First-principles data

Li4OBr2 [I4/mmm] / r2SCAN / V/N 15.0 Å³ per atom
Ir2TaTe2 [Pbam] / r2SCAN+rVV10 / mass density 12.66 g/cm³ / decomposition energy ΔEd (compound minus competing phases) 144 meV per atom / cohesive energy Ec 6.12 eV atom⁻¹ / total density of states (TDOS) at EF 0.45 per eV per atom
NiTe (nickel(II) telluride) [R-3m] / r2SCAN+rVV10 / bulk modulus 62 GPa [measured: NiTe (P63/mmc): bulk modulus = 103 GPa]
As2Ge2Se5 [P-3m1], germanium-site lithium / a hydrogen-like model (on r2SCAN+rVV10's band mass) (remark: a hydrogen-like estimate) / acceptor ionisation energy (EA − EV) 0.00 eV / distance of the deepest charge transition level from the closer band edge 0.00 eV
N4Nb2Tb (131) surface [Cmcm] / r2SCAN / surface formation energy 1.48 J/m²
Al3SiSr (001) surface [I4mm] / r2SCAN / surface formation energy 0.77 J/m²
NiPdTe [Pnma] / PBEsol / shear modulus μ 45 GPa / E 121 GPa
Cu7Pt4 [P-1] / r2SCAN / adsorption energy E_ads of C at the r2SCAN level 2.631 eV / adsorption energy of CH3 calculated with the r²SCAN functional 0.42 eV / atomic carbon adsorption energy minus CH3 adsorption energy from the r²SCAN meta-GGA 2.21 eV
Au6Pd (10-14) surface [R-3m] / r2SCAN / work function 4.98 eV
Ruddlesden-Popper Sr3Mo2O7 [I4/mmm] / r2SCAN / E_form -2.70 eV atom⁻¹
BaIInO6 [P312] / HSE06 / calculated lowest direct bandgap 4.23 eV / calculated SOC-corrected band gap 4.19 eV
Fe9Nb2Tm [R-3m] / r2SCAN / bulk modulus 155 GPa
β-ferric molybdate, neutral molybdenum monovacancy, Mo-rich / r2SCAN+U / formation enthalpy 10.05 eV
Cs2LiNbO4 [Cmc21] / r2SCAN / mass density 4.37 g/cm³ / decomposition energy ΔEd (compound minus competing phases) -1 meV per atom / cohesive energy Ec 5.05 eV atom⁻¹
CaPd4Au3 [Pmma] / r2SCAN / E_form -0.36 eV atom⁻¹
CoMn3Si4 [R3], chlorine at an interstitial site / r2SCAN (remark: with one Si atom pushed out of its site, with the framework broken) / Cl–host binding energy for a single guest atom -4.63 eV